Relaxed structures from a DFT study of a Ga vacancy near the interface of Al2O3 on As-terminated In0.5Ga0.5As(001)

They can include metastable forms and reference structures, such as a clean host or a free molecule. Learned potentials proposed many of the starting structures, and made any amorphous part.

A periodic cell (Al116As112Ga47H8In48O162, charge -1), relaxed in HSE06:
493
Lattice="11.849 11.7451 0 -11.849 11.7451 0 -0.5169 -0.4714 31.2563" pbc="T T T"
As 4.155 4.723 0.199
As -10.909 12.478 0.224
As 0.937 12.478 0.223
As -3.908 13.803 0.237
As 7.941 13.804 0.234
As 4.151 16.456 0.193
As -3.723 7.73 0.277
As -3.727 19.476 0.272
As -1.197 4.831 0.397
H 5.255 5.756 0.386
As -1.203 16.571 0.394
H 5.247 17.493 0.385
As 0.669 6.497 0.494
As 0.664 18.235 0.489
As -8.382 9.353 0.632
As 3.464 9.359 0.631
As 9.604 9.683 0.646
As -2.243 9.685 0.653
In -0.044 2.752 1.563
In -6.058 8.715 1.552
In 5.789 8.72 1.55
Ga -9.186 11.475 1.615
Ga 2.665 11.483 1.611
In -0.05 14.494 1.563
In -6.124 14.691 1.674
In 5.731 14.689 1.672
Ga -3.323 11.741 1.76
Ga 8.527 11.741 1.756
Ga 2.63 5.718 1.903
Ga -2.837 5.924 1.877
In -0.146 8.604 1.888
Ga 2.624 17.45 1.894
Ga -2.843 17.668 1.872
In -0.151 20.343 1.882
As -7.728 13.063 3.017
As 4.126 13.063 3.017
As -4.464 4.403 3.12
As -1.767 13.133 3.119
As 10.089 13.131 3.11
As -4.468 16.149 3.117
As 4.189 7.199 3.18
As -4.606 10.168 3.212
As 7.246 10.168 3.208
As 4.19 18.925 3.17
As 1.422 4.111 3.294
As 1.394 10.139 3.299
As 1.413 15.853 3.293
As 1.394 21.868 3.297
As -1.699 7.284 3.521
As -1.706 19.028 3.514
In -6.195 11.666 4.65
In 5.664 11.667 4.648
Ga -3.164 14.573 4.605
Ga 8.695 14.567 4.6
In 5.719 5.725 4.693
Ga 2.811 8.653 4.684
In -0.261 11.618 4.675
In 11.586 11.606 4.666
Ga -9 14.466 4.698
Ga 2.85 14.469 4.69
In 5.718 17.462 4.695
Ga 2.797 20.359 4.674
In -0.118 5.638 4.782
Ga -3.198 8.749 4.78
Ga 8.65 8.746 4.78
In -0.134 17.38 4.778
As -7.716 10.126 6.126
As -10.428 13.01 6.126
As 1.419 13.034 6.135
As -4.547 13.106 6.104
As 7.328 13.095 6.095
As -1.81 4.229 6.172
As 4.175 4.22 6.168
As -4.559 7.216 6.172
As 1.447 7.197 6.169
As -1.814 10.19 6.215
As 4.136 10.162 6.152
As 10.042 10.18 6.21
As -1.83 15.981 6.176
As 4.177 15.952 6.171
As 1.443 18.915 6.177
As -4.567 18.967 6.174
In -0.174 2.733 7.611
Ga -3.165 5.746 7.631
Ga 2.828 5.746 7.616
In -0.184 8.667 7.628
Ga -9.115 11.519 7.627
Ga 2.764 11.589 7.649
Ga -3.188 11.664 7.633
Ga 8.686 11.657 7.639
In -0.178 14.52 7.606
Ga 2.793 17.442 7.623
Ga -3.196 17.488 7.644
In -0.192 20.393 7.63
In -6.131 8.694 7.652
In 5.721 8.702 7.661
In -6.1 14.544 7.683
In 5.772 14.516 7.656
As 1.345 4.35 8.997
As -7.678 12.947 9.042
As -4.516 4.28 9.113
As -1.797 7.213 9.104
As 4.166 7.184 9.105
As -10.477 10.108 9.128
As 1.404 10.127 9.116
As -4.532 10.178 9.102
As 7.334 10.177 9.1
As 10.092 13.048 9.111
As -1.791 13.089 9.087
As 4.154 13.055 9.116
As 1.399 16.005 9.084
As -4.559 16.057 9.149
As -1.812 18.948 9.102
As 4.136 18.922 9.081
Ga -3.098 2.819 10.537
Ga -3.157 14.563 10.545
In -0.216 5.719 10.602
Ga 2.766 8.612 10.562
Ga -3.159 8.713 10.587
Ga 8.695 8.713 10.589
In -0.202 11.614 10.559
In 5.761 11.61 10.621
Ga 2.779 14.55 10.554
In -0.231 17.448 10.561
In 5.708 17.479 10.584
Ga 2.771 20.369 10.559
In -0.113 -0.076 10.671
In 5.625 5.686 10.712
In -6.109 11.6 10.66
As -10.258 13.275 11.783
As 3.948 4.125 11.931
As -4.546 7.218 12.023
As 1.394 7.161 12.046
As -7.7 10.059 12.035
As 4.184 10.055 12.009
As 1.378 13.124 12.006
As 7.379 13.143 12.029
As 1.359 18.909 12.019
As -4.555 18.975 12.017
As -1.739 4.186 12.08
As -1.776 10.178 12.064
As 10.088 10.175 12.052
As -4.523 13.173 12.055
As -1.786 15.961 12.063
As 4.129 15.995 12.072
Ga 2.795 11.592 13.326
Ga -9.141 11.674 13.259
Ga -3.174 5.699 13.412
Ga -3.209 17.469 13.429
In -0.031 2.692 13.507
Ga 2.78 5.625 13.476
In -0.176 8.657 13.505
Ga -3.114 11.741 13.497
Ga 8.782 11.728 13.507
In -6.162 14.688 13.492
Ga 2.671 17.422 13.508
In -0.187 20.412 13.517
In -6.107 8.644 13.595
In 5.755 8.64 13.612
In -0.176 14.542 13.606
In 5.803 14.581 13.551
As -10.415 10.26 14.817
As 1.425 10.25 14.838
As -7.714 13.006 14.775
As 4.147 13.004 14.807
As -1.866 7.145 14.872
As -4.45 10.263 14.901
As 7.411 10.272 14.904
As -1.874 18.897 14.882
As 4.007 7.146 14.967
As 4.012 18.874 14.955
As -1.664 1.357 15.119
As 1.407 4.228 15.121
As -4.532 4.414 15.057
As -1.722 13.088 15.15
As -4.561 16.158 15.051
As 1.382 15.989 15.153
Ga -3.063 8.776 16.31
Ga 8.789 8.787 16.327
Ga -9.002 8.881 16.292
Ga 2.845 8.873 16.319
Ga -3.11 2.935 16.442
In -6.242 11.558 16.35
In 5.637 11.552 16.375
Ga -9.06 14.271 16.412
Ga 2.782 14.276 16.428
In -0.296 5.769 16.45
Ga -3.165 14.683 16.452
In -0.325 17.543 16.489
In 5.519 5.729 16.578
In -11.924 11.515 16.609
In -0.091 11.518 16.617
In 5.525 17.467 16.574
As -5.274 7.981 17.514
As 0.734 7.977 17.5
As 6.578 7.985 17.526
As 0.741 19.739 17.504
H -3.423 12.072 17.722
H 8.445 12.077 17.724
As 7.345 13.121 17.742
As -9.714 12.318 17.794
As 2.121 12.324 17.792
As -4.533 13.107 17.753
As -7.271 15.255 17.777
As 4.576 15.258 17.774
As -1.207 9.465 17.919
As -7.157 9.611 17.872
As 4.703 9.619 17.895
As -1.2 21.223 17.93
As -1.848 4.523 18.242
As -1.857 16.258 18.252
H 1.043 7.674 18.951
H 1.062 19.438 18.954
Al 3.009 3.96 19.44
Al 3.011 15.707 19.445
O -2.247 11.515 19.744
O 9.594 11.514 19.747
O 1.411 4.669 19.759
O -4.963 5.905 19.83
O 1.412 16.415 19.76
O -4.96 17.648 19.836
Al -0.165 3.752 19.86
Al -4.929 7.849 19.905
Al 6.922 7.846 19.913
Al -0.165 15.499 19.865
O -0.005 1.964 19.968
Al -3.207 5.717 19.969
O -0.002 13.712 19.974
Al -3.205 17.462 19.976
Al -10.281 12.798 20.081
Al 1.571 12.801 20.086
O -4.904 9.618 20.195
O 6.945 9.612 20.208
Al -4.378 13.49 20.172
Al 7.47 13.491 20.166
O -7.33 12.113 20.321
O 4.502 12.11 20.323
O -3.072 7.491 20.401
O -3.07 19.235 20.406
Al -1.449 1.057 20.499
O -2.717 2.34 20.522
Al -3.519 10.679 20.513
Al 8.323 10.679 20.518
Al -1.448 12.803 20.501
O -2.715 14.085 20.525
O 3.825 5.17 20.567
Al -6.229 10.826 20.599
Al 5.606 10.817 20.581
O 3.826 16.917 20.566
Al -7.337 13.731 20.737
Al 4.511 13.724 20.749
O -9.105 14.256 20.681
O 2.747 14.258 20.68
O -5.731 14.547 20.708
O 6.112 14.544 20.705
Al 5.481 5.748 20.878
Al -6.367 5.753 20.876
O -4.728 11.918 20.934
O 7.107 11.918 20.917
Al 2.136 5.844 21.047
Al 2.136 17.592 21.047
O -6.392 7.517 21.09
O 5.456 7.512 21.093
O -10.723 11.63 21.288
O 1.126 11.628 21.286
O 2.635 7.525 21.409
O 2.637 19.272 21.409
O -0.696 3.866 21.591
O -3.098 4.963 21.6
O 0.396 6.388 21.605
O -0.695 15.612 21.596
O -3.097 16.708 21.607
O 0.398 18.135 21.606
Al -2.012 8.256 21.66
Al -2.012 20.003 21.662
O -0.311 8.888 21.849
O -2.714 9.886 21.876
O 9.135 9.888 21.879
O -0.31 20.635 21.851
Al -2.507 3.327 22.012
Al -7.702 8.325 22.005
Al 4.146 8.323 22.005
O -7.115 10.043 22.006
O 4.73 10.041 22.002
Al -2.508 15.072 22.017
O -1.351 0.747 22.28
O -1.351 12.492 22.281
O -5.598 5.13 22.404
Al 1.083 7.853 22.387
Al -11.207 10.403 22.368
Al 0.641 10.401 22.367
O -5.598 16.874 22.408
Al 1.083 19.6 22.388
O 1.997 4.763 22.5
O -7.417 14.405 22.491
O 4.431 14.406 22.494
Al -5.657 15.073 22.458
Al 6.192 15.074 22.456
O 1.998 16.511 22.502
Al 0.2 4.983 22.628
Al 0.201 16.731 22.631
Al 2.719 3.186 22.69
O -4.043 14.301 22.656
O 7.806 14.302 22.652
Al 2.72 14.936 22.698
Al -3.916 5.895 22.915
Al -3.917 17.642 22.918
O -2.579 7.175 22.984
O -9.924 9.401 23.031
O 1.923 9.4 23.031
O -2.578 18.921 22.987
Al -2.115 10.865 23.216
Al 9.736 10.866 23.217
Al -0.424 1.852 23.321
O 1.25 2.429 23.289
Al -0.424 13.598 23.322
O 1.25 14.176 23.29
Al -7.053 10.983 23.569
Al 4.797 10.982 23.564
O -1.736 3.003 23.669
O -7.744 7.728 23.712
O 4.104 7.727 23.712
O -1.736 14.748 23.673
O -0.444 10.732 23.82
O -5.952 12.493 23.757
O 5.898 12.495 23.753
O -0.442 22.48 23.821
O -3.379 11.771 24.018
O 8.47 11.773 24.016
Al -4.375 13.232 24.02
Al 7.475 13.234 24.018
O 1.242 7.296 24.085
O -8.307 12.262 24.108
O 3.543 12.263 24.106
O 1.242 19.043 24.085
O -4.762 7.038 24.244
O -4.762 18.786 24.243
O -0.396 5.171 24.315
O -5.723 14.899 24.313
O 6.127 14.901 24.312
O -0.396 16.918 24.318
O -3.522 4.858 24.38
O -5.721 10.005 24.363
O 6.128 10.007 24.359
Al -7.21 13.692 24.423
Al 4.64 13.692 24.423
O -3.523 16.603 24.384
O -2.807 9.437 24.519
O 9.044 9.44 24.521
O 3.228 3.294 24.599
Al -3.046 7.716 24.622
Al -9.267 8.571 24.552
Al 2.582 8.57 24.551
O 3.228 15.04 24.599
Al -3.046 19.464 24.623
Al -6.462 7.182 24.78
Al 5.387 7.181 24.779
O -8.083 9.972 24.842
O 3.765 9.972 24.839
Al -1.881 4.289 24.892
Al -4.142 10.447 24.949
Al 7.706 10.448 24.946
Al -1.881 16.035 24.894
O -0.009 1.404 24.994
O -0.008 13.147 24.993
Al -5.167 4.646 25.088
Al -5.168 16.388 25.09
Al 1.546 2.396 25.186
Al 1.545 14.139 25.187
O 5.108 5.477 25.254
Al 0.828 6.082 25.316
O 5.107 17.222 25.253
Al 0.827 17.831 25.318
Al -11.968 11.47 25.393
Al -0.12 11.469 25.392
Al -8.822 11.453 25.66
Al 3.027 11.452 25.658
Al 3.596 4.607 25.793
O -3.948 13.414 25.81
O 7.902 13.416 25.808
Al 3.596 16.353 25.793
O 2.485 5.903 25.937
O -10.487 10.745 25.934
O 1.361 10.745 25.932
O 2.483 17.648 25.937
O -2.27 6.986 25.957
Al -6.533 9.844 25.981
Al 5.316 9.845 25.977
O -2.27 18.732 25.957
O 1.002 3.687 26.222
O 1.001 15.431 26.223
O -6.524 8.087 26.31
O 5.324 8.088 26.309
O 2.233 8.439 26.307
O -9.383 13.05 26.269
O 2.467 13.049 26.268
O -6.907 13.725 26.253
O 4.943 13.726 26.251
O 2.232 20.183 26.308
O -1.981 3.454 26.443
O -1.982 15.199 26.445
O -1.511 11.801 26.481
O 10.339 11.801 26.482
Al -2.323 1.671 26.602
O -4.742 10.244 26.585
O 7.107 10.245 26.582
Al -2.324 13.416 26.604
Al -5.294 14.091 26.749
Al 6.557 14.093 26.747
O -5.028 15.852 26.74
O 6.823 15.855 26.738
O 0.309 6.706 26.901
O -7.429 11.111 26.866
O 4.419 11.111 26.864
O 0.307 18.452 26.904
Al -1.248 7.547 27.238
Al -1.25 19.294 27.239
O -0.697 9.249 27.263
Al 1.144 9.556 27.333
O -0.696 20.995 27.264
Al 1.144 21.3 27.335
O 3.511 3.855 27.441
O 3.511 15.6 27.44
Al 2.156 6.988 27.463
Al -8.345 13.781 27.523
Al 3.505 13.78 27.521
Al 2.156 18.731 27.465
Al 1.119 3.657 27.96
Al -6.637 7.617 28.044
Al 5.21 7.618 28.043
Al -1.215 10.825 27.982
Al 10.635 10.826 27.982
Al 1.119 15.402 27.96
O 3.838 6.528 28.246
Al -4.156 10.019 28.247
Al 7.693 10.019 28.244
O 3.839 18.272 28.246
Al -2.151 3.71 28.298
Al -5.087 4.85 28.338
Al -2.151 15.455 28.301
Al -5.088 16.595 28.338
O -2.471 1.937 28.368
O -5.256 6.583 28.426
O 6.591 6.583 28.425
O -3.448 8.468 28.388
O 8.401 8.467 28.384
O -11.376 11.124 28.374
O 0.472 11.123 28.372
O -2.471 13.682 28.37
O -4.948 13.774 28.414
O 6.901 13.776 28.412
O 1.858 2.127 28.604
O 1.789 8.45 28.647
Al -7.092 11.221 28.628
Al 4.757 11.221 28.626
O 1.858 13.872 28.603
O 1.79 20.194 28.648
O -0.486 4.101 28.666
O -3.38 4.915 28.75
O 1.691 5.285 28.697
O -2.797 11.118 28.7
O 9.051 11.119 28.698
O -0.486 15.847 28.665
O -3.382 16.66 28.75
O 1.691 17.031 28.694
O -1.499 6.755 28.826
O -7.135 9.158 28.773
O 4.712 9.159 28.774
O -1.502 18.5 28.826
O -7.391 13.083 28.886
O 4.459 13.083 28.885
Al 3.618 4.89 28.963
O -5.297 11.176 28.995
O 6.552 11.177 28.992
Al 3.621 16.633 28.962
Al -3.403 6.86 29.098
Al -3.406 18.606 29.097
O -8.861 11.04 29.176
O 2.987 11.041 29.174
Al -3.854 12.552 29.192
Al 7.994 12.552 29.189
O -6.421 15.842 29.203
O 5.429 15.843 29.201
Al -0.078 5.726 29.338
Al -10.287 12.202 29.342
Al 1.561 12.203 29.34
Al -0.078 17.473 29.333
Al -8.777 9.279 29.577
Al 3.07 9.281 29.576
Al -6.178 14.1 29.685
Al 5.672 14.1 29.683
H -2.358 9.435 30.478
H -2.36 21.176 30.47

A periodic cell (Al116As112Ga47H8In48O162, charge -2, net moment 1 μB), relaxed in HSE06:
493
Lattice="11.849 11.7451 0 -11.849 11.7451 0 -0.5169 -0.4714 31.2563" pbc="T T T"
As 4.152 4.72 0.196
As -10.912 12.483 0.222
As 0.937 12.485 0.22
As -3.909 13.809 0.234
As 7.936 13.807 0.234
As 4.146 16.456 0.191
As -3.728 7.737 0.27
As -3.729 19.478 0.271
As -1.198 4.835 0.394
H 5.253 5.753 0.382
As -1.204 16.575 0.393
H 5.244 17.492 0.38
As 0.668 6.501 0.497
As 0.662 18.241 0.494
As -8.389 9.352 0.629
As 3.462 9.364 0.631
As -2.246 9.689 0.649
As 9.601 9.685 0.648
In -0.046 2.757 1.57
In -6.066 8.719 1.556
In 5.782 8.717 1.561
Ga -9.192 11.474 1.616
Ga 2.659 11.485 1.615
In -0.053 14.498 1.566
In -6.127 14.689 1.681
In 5.726 14.692 1.681
Ga -3.326 11.744 1.759
Ga 8.525 11.742 1.763
Ga 2.627 5.714 1.908
Ga -2.844 5.929 1.871
In -0.152 8.607 1.894
Ga 2.622 17.453 1.897
Ga -2.848 17.668 1.872
In -0.156 20.349 1.892
As -7.735 13.061 3.013
As 4.123 13.061 3.02
As -4.466 4.406 3.118
As -1.768 13.134 3.118
As 10.084 13.134 3.112
As -4.475 16.154 3.12
As 4.186 7.197 3.182
As -4.609 10.173 3.209
As 7.243 10.167 3.211
As 4.186 18.927 3.173
As 1.418 4.111 3.299
As 1.393 10.142 3.3
As 1.411 15.855 3.296
As 1.387 21.877 3.303
As -1.708 7.284 3.517
As -1.712 19.027 3.517
Ga -3.168 14.573 4.605
Ga 8.698 14.577 4.608
In 5.701 5.716 4.707
Ga 2.798 8.646 4.692
In -0.265 11.616 4.679
In 11.587 11.624 4.682
In -6.2 11.67 4.65
In 5.662 11.665 4.659
Ga -9.001 14.461 4.708
Ga 2.848 14.468 4.695
In 5.718 17.467 4.698
Ga 2.795 20.368 4.678
In -0.127 5.643 4.791
Ga 8.644 8.745 4.79
Ga -3.202 8.751 4.779
In -0.137 17.383 4.784
As -7.724 10.137 6.13
As -10.454 13.043 6.139
As 1.417 13.032 6.138
As -4.553 13.113 6.102
As 7.33 13.096 6.095
As -1.809 4.222 6.176
As 4.14 4.236 6.173
As -4.564 7.223 6.174
As 1.448 7.192 6.17
As 7.273 7.219 6.177
As -1.819 10.19 6.216
As 4.134 10.155 6.154
As 10.04 10.183 6.211
As -1.833 15.981 6.178
As 4.178 15.952 6.173
As 1.441 18.92 6.18
Ga -3.154 5.752 7.624
In -0.19 8.651 7.623
Ga -9.128 11.548 7.617
Ga -3.196 11.664 7.631
Ga 8.699 11.67 7.649
In -0.181 14.519 7.608
Ga 2.793 17.445 7.625
Ga -3.204 17.486 7.649
In -0.192 20.403 7.637
In -0.101 2.871 7.68
Ga 2.687 5.67 7.68
In -6.134 8.704 7.652
In 5.704 8.686 7.678
Ga 2.761 11.58 7.653
In 5.777 14.517 7.66
In -6.122 14.555 7.666
As -7.685 12.962 9.041
As -4.504 4.278 9.111
As -1.77 7.18 9.114
As 4.13 7.156 9.083
As -10.475 10.121 9.129
As 1.405 10.112 9.115
As -4.531 10.178 9.11
As 7.336 10.174 9.095
As -1.795 13.086 9.088
As 4.155 13.051 9.115
As 10.119 13.082 9.082
As 1.399 16.004 9.084
As -4.57 16.053 9.147
As -1.814 18.95 9.102
As 4.138 18.924 9.082
As 1.61 4.096 9.192
Ga -3.076 2.813 10.537
In -0.103 5.607 10.463
Ga -3.165 14.561 10.544
Ga 2.773 8.589 10.565
Ga -3.14 8.692 10.569
Ga 8.691 8.714 10.593
In -0.2 11.604 10.551
In 5.766 11.604 10.62
Ga 2.781 14.546 10.553
In -0.233 17.45 10.561
In 5.716 17.476 10.576
Ga 2.771 20.377 10.556
In -0.113 -0.048 10.663
In 5.598 5.683 10.701
In -6.117 11.608 10.657
As -10.243 13.262 11.815
As 3.972 4.104 11.967
As -1.701 4.2 12.044
As 1.382 7.125 12.015
As -4.536 7.212 12.018
As -7.698 10.059 12.04
As 4.184 10.05 12.006
As 10.097 10.181 12.044
As 1.378 13.117 12.003
As 7.385 13.141 12.025
As 1.362 18.91 12.018
As -4.563 18.965 12.009
As -1.77 10.164 12.059
As -4.522 13.17 12.063
As -1.788 15.96 12.062
As 4.132 15.995 12.069
Ga 2.796 11.585 13.324
Ga -9.148 11.658 13.282
Ga -3.146 5.689 13.386
Ga -3.211 17.469 13.426
In -0.036 2.689 13.499
Ga 2.78 5.624 13.468
In -0.164 8.63 13.48
Ga -3.109 11.728 13.488
Ga 8.785 11.724 13.504
In 5.808 14.577 13.543
In -6.142 14.692 13.519
Ga 2.674 17.421 13.506
In -0.185 20.416 13.513
In -6.1 8.638 13.584
In 5.754 8.633 13.608
In -0.175 14.537 13.6
As -10.41 10.239 14.839
As 1.427 10.234 14.83
As -7.702 12.995 14.785
As 4.148 13.002 14.803
As -1.858 7.136 14.867
As -4.445 10.254 14.901
As 7.414 10.265 14.902
As -1.873 18.899 14.878
As -4.518 4.411 15.042
As 4.006 7.142 14.972
As 4.019 18.869 14.957
As -1.661 1.352 15.12
As 1.41 4.219 15.122
As -1.717 13.079 15.146
As -4.541 16.158 15.071
As 1.383 15.985 15.151
Ga -3.052 8.767 16.302
Ga 8.791 8.784 16.328
Ga -8.998 8.864 16.31
Ga 2.848 8.868 16.321
Ga -3.108 2.929 16.433
In -0.288 5.761 16.445
In -6.237 11.546 16.354
In 5.641 11.548 16.368
Ga -9.056 14.262 16.41
Ga 2.784 14.271 16.426
Ga -3.15 14.676 16.456
In -0.326 17.541 16.483
In 5.523 5.725 16.578
In -11.924 11.509 16.613
In -0.087 11.506 16.606
In 5.541 17.458 16.564
As -5.263 7.972 17.515
As 0.735 7.973 17.502
As 6.579 7.985 17.529
As 0.739 19.727 17.52
H -3.415 12.065 17.727
H 8.444 12.077 17.723
As 7.344 13.121 17.737
As -9.714 12.314 17.801
As 2.121 12.321 17.791
As -4.524 13.101 17.751
As -7.269 15.247 17.786
As 4.578 15.254 17.775
As -1.204 9.46 17.918
As -7.146 9.6 17.884
As 4.708 9.623 17.901
As -1.2 21.215 17.939
As -1.848 4.524 18.242
As -1.852 16.257 18.256
H 1.044 7.67 18.954
H 1.043 19.41 18.97
Al 3.006 3.961 19.439
Al 3.013 15.708 19.443
O -2.243 11.513 19.749
O 1.409 4.67 19.761
O -4.959 5.902 19.835
O 9.592 11.515 19.75
O 1.415 16.416 19.762
O -4.958 17.646 19.838
Al -0.168 3.753 19.859
Al -4.925 7.847 19.905
Al 6.923 7.843 19.914
Al -0.162 15.5 19.867
O -0.007 1.965 19.971
Al -3.202 5.715 19.97
O 0.001 13.712 19.977
Al -3.201 17.46 19.977
Al -10.282 12.798 20.082
Al 1.573 12.799 20.085
O -4.899 9.615 20.198
O 6.946 9.607 20.214
Al -4.374 13.487 20.167
Al 7.47 13.49 20.158
O -7.328 12.118 20.322
O 4.494 12.111 20.328
O -3.069 7.489 20.404
O -3.069 19.233 20.408
Al -1.451 1.057 20.5
O -2.719 2.339 20.524
Al -3.518 10.678 20.514
Al 8.319 10.68 20.519
Al -1.444 12.803 20.503
O -2.712 14.084 20.528
O 3.825 5.17 20.568
Al -6.231 10.824 20.587
Al 5.598 10.812 20.568
O 3.829 16.918 20.567
Al -7.332 13.739 20.724
Al 4.513 13.728 20.744
O -9.107 14.259 20.688
O 2.747 14.261 20.684
O -5.723 14.549 20.707
O 6.116 14.545 20.705
Al 5.483 5.746 20.877
Al -6.364 5.752 20.878
O -4.727 11.916 20.93
O 7.101 11.918 20.909
Al 2.136 5.845 21.046
Al 2.138 17.593 21.047
O -6.388 7.515 21.093
O 5.456 7.509 21.095
O -10.725 11.633 21.293
O 1.126 11.628 21.287
O 2.635 7.525 21.409
O 2.639 19.273 21.409
O -0.696 3.864 21.593
O -3.095 4.963 21.603
O 0.396 6.388 21.606
O -0.692 15.611 21.599
O -3.094 16.708 21.609
O 0.4 18.136 21.606
Al -2.011 8.256 21.661
Al -2.012 20.005 21.662
O -0.31 8.888 21.85
O -2.713 9.887 21.879
O 9.135 9.89 21.881
O -0.31 20.636 21.853
Al -2.507 3.326 22.014
Al -7.699 8.326 22.003
Al 4.147 8.321 22.003
O -7.114 10.044 22.002
O 4.728 10.039 21.999
Al -2.506 15.072 22.018
O -1.352 0.748 22.282
O -1.349 12.493 22.284
O -5.596 5.129 22.407
Al 1.083 7.853 22.388
Al -11.208 10.404 22.37
Al 0.641 10.401 22.368
O -5.596 16.874 22.408
Al 1.085 19.602 22.386
O 1.998 4.764 22.5
O -7.413 14.407 22.487
O 4.434 14.407 22.493
Al -5.654 15.072 22.457
Al 6.194 15.073 22.456
O 2.001 16.513 22.502
Al 0.202 4.982 22.628
Al 0.203 16.732 22.632
Al 2.72 3.184 22.677
O -4.04 14.302 22.66
O 7.807 14.302 22.656
Al 2.721 14.935 22.689
Al -3.914 5.895 22.915
Al -3.916 17.642 22.918
O -2.579 7.175 22.986
O -9.924 9.403 23.031
O 1.923 9.4 23.032
O -2.577 18.922 22.988
Al -2.113 10.868 23.216
Al 9.737 10.87 23.217
Al -0.422 1.854 23.319
O 1.251 2.432 23.286
Al -0.421 13.6 23.322
O 1.251 14.178 23.288
Al -7.051 10.985 23.565
Al 4.797 10.983 23.56
O -1.735 3.002 23.671
O -7.743 7.73 23.711
O 4.105 7.727 23.712
O -1.734 14.749 23.675
O -0.444 10.732 23.822
O -5.951 12.494 23.758
O 5.897 12.495 23.755
O -0.443 22.481 23.823
O -3.378 11.772 24.019
O 8.469 11.774 24.017
Al -4.375 13.233 24.022
Al 7.474 13.236 24.021
O 1.244 7.295 24.085
O -8.306 12.264 24.105
O 3.543 12.264 24.104
O 1.244 19.045 24.083
O -4.762 7.038 24.244
O -4.761 18.787 24.243
O -0.396 5.171 24.315
O -5.722 14.899 24.313
O 6.128 14.901 24.312
O -0.396 16.92 24.317
O -3.521 4.858 24.381
O -5.721 10.005 24.36
O 6.128 10.006 24.357
Al -7.21 13.695 24.421
Al 4.639 13.694 24.423
O -3.521 16.605 24.384
O -2.807 9.438 24.521
O 9.044 9.441 24.521
O 3.23 3.295 24.596
Al -3.046 7.717 24.624
Al -9.266 8.573 24.551
Al 2.583 8.57 24.552
O 3.229 15.041 24.598
Al -3.045 19.465 24.624
Al -6.462 7.183 24.779
Al 5.388 7.181 24.779
O -8.083 9.975 24.839
O 3.766 9.973 24.837
Al -1.88 4.289 24.893
Al -4.143 10.447 24.947
Al 7.705 10.449 24.944
Al -1.88 16.037 24.896
O -0.004 1.405 24.991
O -0.003 13.147 24.991
Al -5.167 4.647 25.088
Al -5.167 16.389 25.089
Al 1.55 2.399 25.181
Al 1.549 14.141 25.185
O 5.108 5.477 25.253
Al 0.83 6.08 25.315
O 5.106 17.223 25.252
Al 0.827 17.835 25.316
Al -11.967 11.474 25.394
Al -0.119 11.47 25.393
Al -8.821 11.456 25.658
Al 3.029 11.453 25.657
Al 3.597 4.607 25.791
O -3.948 13.415 25.812
O 7.901 13.416 25.811
Al 3.595 16.354 25.792
O 2.487 5.905 25.935
O -10.486 10.747 25.932
O 1.363 10.746 25.932
O 2.483 17.65 25.936
O -2.27 6.985 25.957
Al -6.533 9.847 25.979
Al 5.316 9.846 25.976
O -2.27 18.733 25.957
O 1.003 3.691 26.218
O 1.001 15.432 26.221
O -6.525 8.089 26.308
O 5.324 8.089 26.308
O 2.234 8.44 26.308
O -9.382 13.052 26.267
O 2.469 13.05 26.267
O -6.907 13.728 26.251
O 4.942 13.728 26.251
O 2.233 20.185 26.307
O -1.981 3.455 26.445
O -1.981 15.2 26.447
O -1.51 11.805 26.481
O 10.34 11.806 26.482
Al -2.325 1.674 26.606
O -4.743 10.246 26.583
O 7.106 10.245 26.58
Al -2.325 13.418 26.607
Al 6.555 14.095 26.749
O -5.027 15.855 26.739
O 6.822 15.857 26.738
Al -5.295 14.093 26.75
O 0.309 6.709 26.896
O -7.429 11.114 26.864
O 4.421 11.113 26.862
O 0.307 18.458 26.898
Al -1.247 7.548 27.237
Al -1.25 19.296 27.24
O -0.697 9.251 27.262
Al 1.145 9.558 27.333
O -0.697 20.998 27.263
Al 1.145 21.303 27.334
O 3.509 3.857 27.441
O 3.509 15.602 27.44
Al 2.154 6.988 27.464
Al -8.346 13.783 27.523
Al 3.504 13.783 27.522
Al 2.154 18.732 27.465
Al 1.12 3.661 27.958
Al -6.639 7.619 28.043
Al 5.209 7.62 28.043
Al -1.215 10.826 27.981
Al 10.635 10.829 27.983
Al 1.119 15.406 27.958
O 3.837 6.529 28.245
Al -4.157 10.02 28.245
Al 7.694 10.02 28.243
O 3.838 18.274 28.244
Al -2.151 3.712 28.304
Al -5.087 4.853 28.337
Al -2.151 15.457 28.305
Al -5.088 16.598 28.337
O -2.472 1.94 28.372
O -5.257 6.586 28.423
O 6.592 6.586 28.422
O -3.447 8.469 28.382
O 8.404 8.469 28.38
O -11.375 11.126 28.37
O 0.472 11.126 28.37
O -2.471 13.684 28.372
O -4.949 13.775 28.414
O 6.9 13.777 28.413
O 1.857 2.13 28.6
O 1.789 8.452 28.646
Al -7.093 11.223 28.627
Al 4.756 11.222 28.625
O 1.858 13.875 28.6
O 1.789 20.197 28.646
O -0.484 4.103 28.663
O -3.381 4.918 28.748
O 1.689 5.29 28.693
O -2.799 11.121 28.696
O 9.051 11.121 28.696
O -0.485 15.848 28.665
O -3.382 16.664 28.748
O 1.688 17.037 28.691
O -1.499 6.756 28.825
O -7.138 9.161 28.771
O 4.711 9.162 28.771
O -1.5 18.502 28.826
O -7.391 13.086 28.885
O 4.459 13.085 28.884
Al 3.619 4.892 28.965
O -5.299 11.176 28.993
O 6.551 11.176 28.99
Al 3.62 16.636 28.963
Al -3.403 6.864 29.099
Al -3.404 18.609 29.1
O -8.862 11.042 29.173
O 2.985 11.043 29.168
Al -3.855 12.554 29.195
Al 7.992 12.554 29.194
O -6.42 15.845 29.199
O 5.429 15.845 29.199
Al -0.081 5.725 29.346
Al -10.288 12.205 29.343
Al 1.559 12.206 29.34
Al -0.08 17.472 29.343
Al -8.779 9.282 29.577
Al 3.069 9.283 29.577
Al -6.178 14.103 29.688
Al 5.671 14.102 29.688
H -2.358 9.439 30.473
H -2.357 21.177 30.473
